rev-vdW-DF2 predicts that the reaction MoF6* → MoF5* + F* on Mo(321) precovered with 10.8 NH per nm² (1.11 nm² cell) (remark: the layer rearranges into a higher form than its reference, and a lower one may exist; further bonds break past the saddle) has a r(Mo···F) of the scissile bond in the transition structure of 2.79 Å, a TS imaginary mode frequency with a frozen slab (absolute value) of 10 cm^-1, a net Bader charge on the adsorbate in the activated complex of -1.92 e and a ZPE correction to Ea,fwd of 0.02 eV.